## Cr substituting for Hf at the 180° domain wall on (010) in ferroelectric orthorhombic (Pca2_1) Hf<sub>0.5</sub>Zr<sub>0.5</sub>O<sub>2</sub>, X<sub>2</sub>^- mode changes sign across the DW, polar layers unshifted (locally Pbca), [001] layered cation ordering, q = -1, site (0, 0, 0) in the nonpolar reference cell, 1 defect/53 Å² of DW
r2SCAN+rVV10 results
remark: not checked against measurements; uncorrected for its images' field, which can attract the wall
domain-wall binding energy of the defect (positive = bound): 0.011 eV
magnitude of the energy change of the defect from one domain to the other: 0.001 eV

## La substituting for Hf at the 180° domain wall on (010) in ferroelectric orthorhombic (Pca2_1) Hf<sub>0.5</sub>Zr<sub>0.5</sub>O<sub>2</sub>, tetragonal pattern kept, polar layers in register, cation planes ordered alternately along c, -1% biaxial strain transverse to the polar axis, charge -1, defect at (0, 0, 0) (non-polar parent cell), 1 defect per 53 Å² of wall
LDA on r2SCAN+rVV10 geometries results
remark: not checked against measurements; the wall slides freely from some places; the wall is held partway through a step, so it depends on the defects' spacing; uncorrected for its images' field, which can attract the wall
domain-wall binding energy of the defect (positive = bound): 0.507 eV

## Fe substituting for Hf at the 180° domain wall on (010) in ferroelectric orthorhombic (Pca2_1) Hf<sub>0.5</sub>Zr<sub>0.5</sub>O<sub>2</sub>, X<sub>2</sub>^- mode changes sign across the DW, polar layers unshifted (locally Pbca), [001] layered cation ordering, q = -1, site (0, 0, 0) in the nonpolar reference cell, 1 defect/53 Å² of DW
HSE06 on r2SCAN+rVV10 geometries results
remark: not checked against measurements; uncorrected for its images' field, which can attract the wall
domain-wall binding energy of the defect (positive = bound): 0.003 eV
magnitude of the energy change of the defect from one domain to the other: 0.000 eV